According to transition-state theory on r²SCAN+rVV10 (no better than guessing on published processes), the initial uptake of MoCl5 after the inhibitor pentanenitrile (100 Pa; a full layer wherever it stays) on bare Mo(110) surface relative to amorphous SiO2 with 4.1 OH nm⁻² (precursor at 10 Pa) (remark: this method missed its lab check on sticking probabilities; first steps on ideal surfaces, not a film's selectivity; one patch of a glass that a learned potential made; the limits are for a further step that takes 1 s or no time; the slab has a lower form; this approach missed its lab check on selectivity; uptake on Mo(110) may be too high; uptake on SiO2 may be too low) has a minimum log10 ratio of the uptake rate on Mo(110) to that on SiO2 at 550 °C of -0.7 and an upper bound on log10 of the uptake-rate ratio, Mo(110) to SiO2, at 550 °C of 2.2.